Computed values

Q: What does HSE06+D3(BJ) give for In3GaSe2S2 in #8?
A: The calculated largest spacing between adjacent energy levels near the Fermi level is 2.067 eV and the calculated HOMO-LUMO energy gap ΔEHL is 2.067 eV.

Q: What does r2SCAN+SOC give for titanium substituting for zirconium in Zr2Zn3Al3 in #47 (1 of 8 replaced) (remark: doubtful: it includes the strain energy of another functional's geometry)?
A: The substitutional energy is 0.48 eV.

Q: What does PET-OMAD-S (machine-learned potential) give for Sc2GeTe in #160?
A: The mean atomic volume is 22.7 Å^3/atom.

Q: What does r2SCAN+rVV10 give for NaAuCo2O4 in C2/m (remark: doubtful: it includes the strain energy of another functional's geometry)?
A: The formation enthalpy is -1.19 eV atom⁻¹.

Task: estimate the hybrid DFT (HSE06) result for the (110) surface of La2Ni in C2/m (3.5 Å film).
Answer: calculated band gap Eg 0.00 eV

Task: estimate the r2SCAN+SOC result for Sc3Rh2Pt in #123 (remark: doubtful: it includes the strain energy of another functional's geometry).
Answer: formation enthalpy -1.16 eV atom⁻¹

Task: estimate the PET-OMat-S+D3(BJ) (machine-learned potential) result for KLi2AsBr6 in #148.
Answer: mean atomic volume 29.6 Å^3/atom

Q: What does DFT (r2SCAN) give for the (111) surface of K2Po in Fm-3m (14.3 Å film)?
A: The surface energy per unit area is 0.15 J/m².

Task: estimate the DFT (PBEsol) result for neutral antisite phosphorus on the arsenic sublattice (next to 2 Nb and 4 Ta) in TaNbAsP in #1 (24-site supercell, all Δμ = 0 relative to the elemental phases).
Answer: ΔEf -0.77 eV

Q: What does PET-MAD-S 1.6+D3(BJ) (machine-learned potential) give for Rb2SiH5F in #107?
A: The lowest optical phonon frequency at Γ (imaginary shown as negative) is 85.75 1/cm.

Q: What does hybrid DFT (HSE06) give for the ordered In0.5Ga0.5Te (1 0 1) surface in #140 (10.4 Å thin film) (remark: doubtful: it includes the strain energy of another functional's geometry)?
A: The surface energy per unit area is 0.32 J/m².

Q: What does hybrid DFT (HSE06) give for the Sc2Cu2Sn (1 1 0) surface in #65 (3.9 Å thin film)?
A: The calculated band gap Eg is 0.00 eV.